NbN (niobium nitride) [Fm-3m, cubic], tensile axis [111], superimposed isotropic tension held at 2 GPa, remaining stresses relaxed, with the hydrostatically expanded crystal as the stress and strain reference | DFT-r2SCAN (remark: in r2SCAN the structure is unstable, or nearly so, even before it's strained) | ε_trans (⊥ load, ⊥ [1-10]) at ε_axial = +60%: -9.1 %
WC (tungsten carbide) [P-6m2, hexagonal], isostructural with WC, tensile axis [2-1-10], superposed isotropic pressure held at 4 GPa, remaining stresses relaxed, stress and strain with respect to the hydrostatically compressed crystal | DFT-r2SCAN | ε_trans (⊥ load, ⊥ [0001]) at ε_axial = +1%: -0.3 % | ε_trans (⊥ load, ⊥ [0001]) at ε_axial = +2.5%: -0.8 % | ε_trans (⊥ load, ⊥ [0001]) at ε_axial = +5%: -1.5 % | ε_trans (⊥ load, ⊥ [0001]) at ε_axial = +7.5%: -2.3 % | ε_trans (⊥ load, ⊥ [0001]) at ε_axial = +10%: -2.9 % | ε_trans (⊥ load, ⊥ [0001]) at ε_axial = +12.5%: -3.7 %
CoAl (cobalt aluminide) [Pm-3m, cubic], constant hydrostatic P = 4 GPa, tension ∥ [100], other σij relaxed, σ and ε referenced to the state under P alone | DFT-r2SCAN (remark: run without spin, though a magnetic state lies lower at the highest stress; past the first instability in r2SCAN) | ε_trans (⊥ load, ⊥ [010]) at ε_axial = +42.5%: -10.0 % | ε_trans (⊥ load, ⊥ [010]) at ε_axial = +45%: -10.3 % | ε_trans (⊥ load, ⊥ [010]) at ε_axial = +47.5%: -10.5 % | ε_trans (⊥ load, ⊥ [010]) at ε_axial = +50%: -10.8 % | ε_trans (⊥ load, ⊥ [010]) at ε_axial = +52.5%: -11.0 % | ε_trans (⊥ load, ⊥ [010]) at ε_axial = +55%: -11.2 %
Co (cobalt) [P6₃/mmc, hexagonal], tensile axis ∥ [10-10], all other σij = 0 | DFT-PBEsol (remark: past the first instability in PBEsol) | ε_trans (⊥ load, ⊥ [-12-10]) at ε_axial = +12.5%: -2.8 % | ε_trans (⊥ load, ⊥ [-12-10]) at ε_axial = +15%: -3.6 % | ε_trans (⊥ load, ⊥ [-12-10]) at ε_axial = +17.5%: -4.5 % | ε_trans (⊥ load, ⊥ [-12-10]) at ε_axial = +20%: -5.4 % | ε_trans (⊥ load, ⊥ [-12-10]) at ε_axial = +22.5%: -6.4 % | ε_trans (⊥ load, ⊥ [-12-10]) at ε_axial = +25%: -7.4 %